Computed values

TiP2O6F2 [P-3] by SevenNet-l3i5+D3(BJ) (machine-learned potential) → E_f -2.6 eV atom⁻¹
trigonal Ti2C [#164] by hybrid DFT (HSE06) → E_f -0.8 eV atom⁻¹
Mg2Zn2SSe3 [P-421m] by MS2 (remark: doubtful: it includes the strain energy of another functional's geometry) → E_f -1.0 eV atom⁻¹
monoclinic LuSc3C3 [#9] by r2SCAN+SOC (remark: doubtful: it includes the strain energy of another functional's geometry) → E_f -0.7 eV atom⁻¹
Ta2W3Pb [Cmmm] by PET-OMAD-S (machine-learned potential) → E_f 0.4 eV atom⁻¹
orthorhombic Hf2N2Se [#71] by DFT-PBEsol → E_f -1.7 eV atom⁻¹
orthorhombic Sc3FeO6 [#36], ferromagnetic order by MS0 (remark: doubtful: it includes the strain energy of another functional's geometry) → E_f -3.2 eV atom⁻¹
Zr2CoPtCu2In2 [P-4m2] by MACE-MPA-0 (machine-learned potential) → E_f -0.4 eV atom⁻¹